Simulation summary

With ωB97M-V//ωB97X-D3(BJ), we obtain for gaseous TiF2 (name: titanium difluoride) a Ti 4s share of the orbital emptied by vertical ionization of 47 %, a Ti 3d share of the orbital emptied by vertical ionization of 45 %, a share of the orbital emptied by vertical ionization that lies outside the free atoms' occupied shells of 4 % and a root-mean-square radius of the orbital emptied by vertical ionization of 1.5 Å.
With ωB97M-V//ωB97X-D3(BJ), we obtain for gaseous Ti(OtBu)2 (name: bis(tert-butoxo)titanium) a Ti 4s share of the orbital emptied by vertical ionization of 50 %, a Ti 3d share of the orbital emptied by vertical ionization of 46 % and a root-mean-square radius of the orbital emptied by vertical ionization of 1.6 Å.